DFT results

Within PBE, the (110) surface of L21 Co2CrSi (6.0 Å film) is found to have an E_surf of 2.16 J/m².

The (11-20) surface of Tl3AsSe3 [R3m] (9.7 Å film) was studied in HSE06@PBE, where its calculated electronic band gap equals 1.60 eV. When bulk Tl3AsSe3 (R3m) is measured, the band gap is 1.3 eV.

Sb2SSeI2 [P21/m] was studied in PET-OMat-S+D3(BJ) (machine-learned potential), where its bulk elastic modulus equals 21 GPa.

A C dopant on a B site (CB) (site 3 of 4) in WMoB4 [R3m] (25% C) was studied in PBE, where its near-Fermi-level density of states (DOS, window half-width ≈ 0.4 eV) equals 0.406 states/eV per atom.

A sheet of BN [P-6m2] (5 layers) was studied in LDA, where its energy of cleavage equals 0.16 J/m².

Within LDA, HfZrCl8 [P2] is found to have a conduction-band effective mass of 1.97 mₑ.

Within PBEsol, the (10-10) surface of C14 TaCo2 [P63/mmc] (8.1 Å film) is found to have a near-Fermi-level density of states (DOS, window half-width ≈ 0.2 eV) of 1.408 states/eV per atom.

A sheet of PbSnO2 [P4mm] (2 layers) was studied in rev-vdW-DF2 (remark: doubtful), where its ionisation energy equals 5.61 eV.

Mg2CdPr [Fm-3m] was studied in MACE-MPA-0 (machine-learned potential), where its mixing enthalpy with respect to Fm-3m Mg3Pr and Fm-3m Cd3Pr equals 4.961 meV atom⁻¹, its Voigt-Reuss-Hill Poisson ratio ν_VRH equals 0.231, its isotropic aggregate V_P equals 3.885 km/s, its isotropic aggregate V_S equals 2.299 km/s and its elastic-constant Debye temperature T_D equals 262.5 K.

Within PBEsol, the (110) surface of TiCo2Al2 [I4mm] (7.9 Å film) is found to have a workfunction of 4.58 eV.

Ga substituting for Al (4-fold site) in theta-Al2O3 [C2/m] (1 in 12) was studied in HSE06@PBE, where its calculated widest DOS gap near the Fermi level E_F equals 6.396 eV and its calculated occupied-unoccupied gap equals 6.396 eV. In experiments on undoped Al2O3 (θ, C2/m), the band gap is 7.4 eV.

SrCaTi2O6 [Fm-3m] was studied in MACE-MPA-0+D3(BJ) (machine-learned potential), where its G_H equals 109.9 GPa and its polycrystalline Young's modulus (Hill) equals 275.0 GPa.

The (100) surface of AlGa2N3 [Imm2] (9.5 Å film) was studied in PBE (remark: doubtful: it includes the strain energy of another functional's geometry), where its E_surf equals 2.04 J/m².

The (10-10) surface of PtZnSn2 [P-3m1] (7.6 Å film) was studied in PBE, where its avg. NN distance r_NN equals 2.666 Å, its z_max − z_min of the slab's atomic positions equals 5.965 Å and its shortest interatomic distance equals 2.611 Å.

A P dopant on a S site (PS) (next to 3 W) in NbWS4 [P-6m2] (6.25% P) was studied in PBE+D3(BJ), where its length of lattice vector a equals 3.234 Å, its cell length c equals 11.87 Å, its mean dopant-site bond length (CN = 3) equals 2.429 Å and its relative change in volume per atom equals -0.463 %.

Within PBE, a N dopant on a C site (NC) in TiNbInC [P-6m2] (1 in 8) is found to have a length of lattice vector a of 3.138 Å, a cell length c of 14.46 Å, a mean dopant-site bond length (CN = 6) of 2.154 Å and a relative change in volume per atom of -0.422 %.

A Pd dopant on a Ni site (PdNi) (16-fold site) in C15b HfNi5 (1 in 20) was studied in PBEsol, where its ΔE_sub equals -0.70 eV.

Within PBEsol, PtNiAl2 [Pmn21] (remark: doubtful: it includes the strain energy of another functional's geometry) is found to have a formation energy of -0.77 eV per atom.

Within PBE+D3(BJ), an As dopant on a Se site (AsSe) (site 1 of 5) in Hf3SSe5 [P3m1] (1 in 20) (remark: doubtful) is found to have a net spin magnetisation per cell of 0.331 μ_B and a maximum site-projected spin moment of 0.049 μ_B.

Within PBEsol, a Sb dopant on a Cd site (SbCd) in CdZn2S3 [P3m1] (1 in 4) (remark: doubtful: the moment doesn't fit the electron count, so bands are partly filled on this k-mesh) is found to have a net spin magnetisation per cell of 0.887 μ_B and a maximum site-projected spin moment of 0.182 μ_B.

Within PBEsol, CsLuS2 [P63/mmc] is found to have an atomic volume of 26.6 Å³ per atom.

Within PBE, Ge5C3 [P-43m] is found to have an atomic volume of 14.8 Å³ per atom.

The (0001) surface of Mn3Ir [P63/mmc] (6.0 Å film) was studied in LDA (remark: doubtful: it includes the strain energy of another functional's geometry), where its E_surf equals 3.72 J/m².

Pd6GeSi2 [P3] was studied in SCAN, where its near-Fermi-level density of states (DOS, window half-width ≈ 0.4 eV) equals 0.213 states/eV per atom.

A B dopant on a N site (BN) in Hf3CN2 [P-3m1] (1 in 8) was studied in PBEsol, where its ΔE_sub equals 2.64 eV.

Within PBEsol, a Hg dopant on a Ga site (HgGa) (site 3 of 3) in In4Ga3As7 [Cm] (1 in 9) is found to have a length of lattice vector a of 7.264 Å, a cell length b of 4.191 Å, a cell length c of 24.04 Å, a mean dopant-site bond length (CN = 4) of 2.632 Å and a relative change in volume per atom of 0.678 %.

corundum-type In2O3 was studied in PBE, where its calculated widest DOS gap near the Fermi level E_F equals 0.962 eV and its calculated occupied-unoccupied gap equals 0.962 eV. As measured, it has a band gap of 3.0 eV (corundum type, approximate).

Within PBEsol+D3(BJ), Al2In2PAs2Sb [Pmm2] is found to have a mixing enthalpy with respect to Pmm2 In4PAs2Sb and Pmm2 Al4PAs2Sb of 11.08 meV atom⁻¹.

A free-standing 2D crystal of Hf2Zr2SeS3Te4 was studied in PBEsol, where its avg. NN distance r_NN equals 2.647 Å, its height difference Δz between the highest and lowest atoms equals 3.803 Å, its length of lattice vector a equals 7.391 Å, its cell length b equals 13.06 Å, its average nearest-neighbor distance around Se (CN = 3) equals 2.673 Å and its average nearest-neighbor distance around S (CN = 3) equals 2.538 Å.

LiH2N [Fddd] was studied in r²SCAN, where its maximum zone-centre phonon frequency ω_max of the modelled cell equals 3503 cm-1.

The (11-20) surface of hexagonal antiperovskite Ba3NSb [P63/mmc] (11.4 Å film) was studied in PET-OMat-S (machine-learned potential), where its E_surf equals 0.34 J/m².

Within PBEsol, the (110) surface of CoCuAl [F-43m] (7.8 Å film) is found to have a near-Fermi-level density of states (DOS, window half-width ≈ 0.2 eV) of 0.865 states/eV per atom, a spin polarization near the Fermi level of -36.97 % and a maximum site-projected spin moment of 1.305 μ_B.